formula; symmetry; system; method; remark; result
dicesium trisulfide (Cs₂S₃); Cmc2₁; free holes; HSE06 + SOC; The holes are so heavy that they may hop rather than move in bands, which the calculation assumes; "Seebeck coefficient α for a doping density of 1e+18/cm³ at 600 K 768 μV K⁻¹; Seebeck coefficient α for a doping density of 1e+19/cm³ at 600 K 569 μV K⁻¹; Seebeck coefficient α for a doping density of 1e+20/cm³ at 600 K 371 μV K⁻¹; Seebeck coefficient α for a doping density of 1e+21/cm³ at 600 K 172 μV K⁻¹"
sodium hexafluoroarsenate(V) (NaAsF₆); Fm3̄m; free holes; HSE06 + SOC; The holes are so heavy that they may hop rather than move in bands, which the calculation assumes; "Seebeck coefficient α for a doping density of 1e+18/cm³ at 600 K 893 μV K⁻¹; Seebeck coefficient α for a doping density of 1e+19/cm³ at 600 K 695 μV K⁻¹; Seebeck coefficient α for a doping density of 1e+20/cm³ at 600 K 496 μV K⁻¹; Seebeck coefficient α for a doping density of 1e+21/cm³ at 600 K 297 μV K⁻¹"
elpasolite caesium lithium yttrium chloride; -; mobile electrons; HSE06 + SOC; -; "Seebeck coefficient α for a doping density of 1e+18/cm³ at 600 K -739 μV K⁻¹; Seebeck coefficient α for a doping density of 1e+19/cm³ at 600 K -540 μV K⁻¹; Seebeck coefficient α for a doping density of 1e+20/cm³ at 600 K -344 μV K⁻¹; Seebeck coefficient α for a doping density of 1e+21/cm³ at 600 K -162 μV K⁻¹"
YZnPO; R-3m; electrons; HSE06 + SOC; -; "Seebeck coefficient α for a doping density of 1e+18/cm³ at 600 K -686 μV K⁻¹; Seebeck coefficient α for a doping density of 1e+19/cm³ at 600 K -488 μV K⁻¹; Seebeck coefficient α for a doping density of 1e+20/cm³ at 600 K -295 μV K⁻¹; Seebeck coefficient α for a doping density of 1e+21/cm³ at 600 K -119 μV K⁻¹"
Sn4Te3Se; Cmmm; electrons; r2SCAN + SOC; The undoped crystal's own electrons and holes change the coefficient by 10 μV/K or more up to 10¹⁹ per cm³ at 300 K, up to 10²⁰ at 600 K and up to 10²⁰ at 900 K, and the second set's often at heavier doping and lower temperature too. Those values, of which some even have their sign reversed, hang on the overlap, and on giving electrons and holes the same relaxation time. r2SCAN can close a real gap. HSE06 gives these bands no gap; "Seebeck coefficient α for a doping density of 1e+18/cm³ at 600 K 10 μV K⁻¹; Seebeck coefficient α for a doping density of 1e+19/cm³ at 600 K -35 μV K⁻¹; Seebeck coefficient α for a doping density of 1e+20/cm³ at 600 K -121 μV K⁻¹; Seebeck coefficient α for a doping density of 1e+21/cm³ at 600 K -94 μV K⁻¹"
Tl2CdGeTe4; I-42m; electrons; r2SCAN + SOC; The undoped crystal's own electrons and holes change the coefficient by 10 μV/K or more up to 10¹⁸ per cm³ at 600 K and up to 10¹⁹ at 900 K, and the second set's often at heavier doping and lower temperature too. Those values hang on the gap, and on giving electrons and holes the same relaxation time. r2SCAN usually makes a gap too narrow. HSE06 gives these bands a gap of 0.59 eV; "Seebeck coefficient α for a doping density of 1e+18/cm³ at 600 K -321 μV K⁻¹; Seebeck coefficient α for a doping density of 1e+19/cm³ at 600 K -378 μV K⁻¹; Seebeck coefficient α for a doping density of 1e+20/cm³ at 600 K -202 μV K⁻¹; Seebeck coefficient α for a doping density of 1e+21/cm³ at 600 K -65 μV K⁻¹"
trisilver phosphate (Ag₃PO₄); P4̄3n; mobile electrons; r2SCAN + SOC; The undoped crystal's own electrons and holes change the coefficient by 10 μV/K or more up to 10¹⁸ per cm³ at 600 K and up to 10¹⁹ at 900 K, and the second set's often at heavier doping and lower temperature too. Those values hang on the gap, and on giving electrons and holes the same relaxation time. r2SCAN usually makes a gap too narrow. HSE06 gives these bands a gap of 1.76 eV; "Seebeck coefficient α for a doping density of 1e+18/cm³ at 600 K -425 μV K⁻¹; Seebeck coefficient α for a doping density of 1e+19/cm³ at 600 K -273 μV K⁻¹; Seebeck coefficient α for a doping density of 1e+20/cm³ at 600 K -107 μV K⁻¹"
SrAg6F8; R-3; holes; r2SCAN + SOC; "The undoped crystal's own electrons and holes change the coefficient by 10 μV/K or more up to 10¹⁸ per cm³ at 600 K and up to 10¹⁹ at 900 K, and the second set's often at heavier doping and lower temperature too. Those values, of which some even have their sign reversed, hang on the gap, and on giving electrons and holes the same relaxation time. r2SCAN usually makes a gap too narrow. HSE06 gives these bands a gap of 2.39 eV; The holes are so heavy that they may hop rather than move in bands, which the calculation assumes"; "Seebeck coefficient α for a doping density of 1e+18/cm³ at 600 K 887 μV K⁻¹; Seebeck coefficient α for a doping density of 1e+19/cm³ at 600 K 703 μV K⁻¹; Seebeck coefficient α for a doping density of 1e+20/cm³ at 600 K 505 μV K⁻¹; Seebeck coefficient α for a doping density of 1e+21/cm³ at 600 K 310 μV K⁻¹"
Ba₃LaS₆Sc; R3̄c; free holes; HSE06 + SOC; -; "Seebeck coefficient α for a doping density of 1e+18/cm³ at 600 K 748 μV K⁻¹; Seebeck coefficient α for a doping density of 1e+19/cm³ at 600 K 550 μV K⁻¹; Seebeck coefficient α for a doping density of 1e+20/cm³ at 600 K 354 μV K⁻¹; Seebeck coefficient α for a doping density of 1e+21/cm³ at 600 K 170 μV K⁻¹"
KSeO2F; P21/m; holes; r2SCAN + SOC; -; "Seebeck coefficient α for a doping density of 1e+18/cm³ at 600 K 779 μV K⁻¹; Seebeck coefficient α for a doping density of 1e+19/cm³ at 600 K 581 μV K⁻¹; Seebeck coefficient α for a doping density of 1e+20/cm³ at 600 K 383 μV K⁻¹; Seebeck coefficient α for a doping density of 1e+21/cm³ at 600 K 190 μV K⁻¹"
Cl₅Cs₃Zn; I4/mcm; mobile electrons; HSE06 + SOC; -; "Seebeck coefficient α for a doping density of 1e+18/cm³ at 600 K -473 μV K⁻¹; Seebeck coefficient α for a doping density of 1e+19/cm³ at 600 K -278 μV K⁻¹; Seebeck coefficient α for a doping density of 1e+20/cm³ at 600 K -110 μV K⁻¹"
NiTaTe₅; Cmcm; mobile electrons; HSE06 + SOC; -; "Seebeck coefficient α for a doping density of 1e+18/cm³ at 600 K -2 μV K⁻¹; Seebeck coefficient α for a doping density of 1e+19/cm³ at 600 K -2 μV K⁻¹; Seebeck coefficient α for a doping density of 1e+20/cm³ at 600 K -2 μV K⁻¹; Seebeck coefficient α for a doping density of 1e+21/cm³ at 600 K -3 μV K⁻¹"
Ag2In2GeSe6; Cc; electrons; HSE06 + SOC; -; "Seebeck coefficient α for a doping density of 1e+18/cm³ at 600 K -376 μV K⁻¹; Seebeck coefficient α for a doping density of 1e+19/cm³ at 600 K -190 μV K⁻¹; Seebeck coefficient α for a doping density of 1e+20/cm³ at 600 K -68 μV K⁻¹"
cadmium oxyorthosilicate (Cd₃SiO₅); P4/nmm; mobile electrons; r2SCAN + SOC; -; "Seebeck coefficient α for a doping density of 1e+18/cm³ at 600 K -421 μV K⁻¹; Seebeck coefficient α for a doping density of 1e+19/cm³ at 600 K -229 μV K⁻¹; Seebeck coefficient α for a doping density of 1e+20/cm³ at 600 K -79 μV K⁻¹"
HfO₈SrV₂; C2/m; mobile electrons; r2SCAN + SOC; -; "Seebeck coefficient α for a doping density of 1e+18/cm³ at 600 K -638 μV K⁻¹; Seebeck coefficient α for a doping density of 1e+19/cm³ at 600 K -440 μV K⁻¹; Seebeck coefficient α for a doping density of 1e+20/cm³ at 600 K -246 μV K⁻¹; Seebeck coefficient α for a doping density of 1e+21/cm³ at 600 K -78 μV K⁻¹"
Na2PdSe2; Cmc21; holes; HSE06 + SOC; -; "Seebeck coefficient α for a doping density of 1e+18/cm³ at 600 K 666 μV K⁻¹; Seebeck coefficient α for a doping density of 1e+19/cm³ at 600 K 468 μV K⁻¹; Seebeck coefficient α for a doping density of 1e+20/cm³ at 600 K 275 μV K⁻¹; Seebeck coefficient α for a doping density of 1e+21/cm³ at 600 K 109 μV K⁻¹"